Simulation summary

| formula | case | functional | remark | IIR per cell (E ⊥ surface) [km/mol] |
|---|---|---|---|---|
| amorphous SiO2 with 4.1 OH/nm² | band of the Si-O stretch of OH bonded to Hf and Si (mixed with the torsion of OH bonded to Si; 2 modes per cell) at the reacting site before the step O-H* + O-Hf(OH)3* → (O)2Hf(OH)2* + H2O (earlier: HfCl4 binds at O-H and loses Cl as HCl, then H2O replaces the grafted group's Cl with OH, releasing HCl (three times)), A_cell = 1.5 nm² | DFT (PBEsol) | not checked against measurements; one small patch, and a learned potential made the glass | 18 |